First-principles data

monoclinic hafnia [P21/c, No. 14], (Nb_Hf + La_Hf) complex, charge +1, spin 1/2, about C1 symmetry, nucleus: Hf with 7 O at 2.02 to 2.22 Å, 2.22 Å from the atom with the most spin by HSE (remark: the isotropic part lacks core polarization) -> ¹⁷⁷Hf principal hyperfine coupling constant (smallest in magnitude) -7.32 MHz, ¹⁷⁷Hf HFC principal value Aii (second largest in magnitude) -7.47 MHz, largest-magnitude principal value of the ¹⁷⁷Hf hyperfine tensor -8.50 MHz
HfZrO4 (HZO) [Pc, No. 7], Y_Hf center, polar orthorhombic phase, Hf and Zr in alternate (001) planes, charge 0, spin 1/2, about C1 symmetry, nucleus: Hf with 7 O at 2.02 to 2.22 Å, 2.21 Å from the atom with the most spin by HSE (remark: a lower, rearranged state exists; the defect's images may have set the spin's place; the isotropic part lacks core polarization) -> ¹⁷⁷Hf principal hyperfine coupling constant (smallest in magnitude) -20.4 MHz, ¹⁷⁷Hf HFC principal value Aii (second largest in magnitude) -21.6 MHz, largest-magnitude principal value of the ¹⁷⁷Hf hyperfine tensor -23.4 MHz